DFT results

MACE-MPA-0 (machine-learned potential) predicts that rhombohedral SrAs$_{2}$Sc$_{2}$O$_{7}$ (#155) has a formation energy per atom of -2.57 eV per atom.

r²SCAN gives hexagonal Zn$_{2}$Ni$_{3}$Y (#191) a formation energy per atom of -0.38 eV per atom.

r²SCAN gives orthorhombic Ga$_{2}$BaSe$_{4}$ (#66) a formation energy per atom of -1.29 eV per atom.

HSE06 gives cubic Al$_{8}$Pt$_{3}$Ni (#221) a formation energy per atom of -0.87 eV per atom.

TM predicts that cubic ordered Hf$_{0.5}$Zr$_{0.5}$Pd$_{2}$ (#216) has a formation energy per atom of -0.48 eV per atom.

r²SCAN predicts that orthorhombic Ir$_{2}$TaSc (#65) has a formation energy per atom of -0.80 eV per atom.

rev-vdW-DF2 gives Ba2ZnAsSb (P21/m) a formation energy per atom of -0.92 eV per atom.

SevenNet-0 (machine-learned potential) gives SrSnNb2O8 (C2/m) a formation energy per atom of -2.45 eV per atom.

r2SCAN-L gives Rb2SnCl6 (P-3m1) a formation energy per atom of -1.67 eV per atom. As measured, Rb2SnCl6 (Fm-3m) has a formation enthalpy of -1529 kJ/mol (single crystal, 298 K).

MACE-MPA-0 (machine-learned potential) gives monoclinic Mn$_{3}$HgSTe$_{3}$ (#5) a formation energy per atom of -0.19 eV per atom.

r²SCAN predicts that tetragonal HfCa$_{2}$Se$_{4}$ (#139) has a formation energy per atom of -1.69 eV per atom.

SCAN predicts that orthorhombic ZnHg$_{2}$PbS$_{4}$ (#25) (remark: doubtful: it includes the strain energy of another functional's geometry) has a formation energy per atom of -0.43 eV per atom.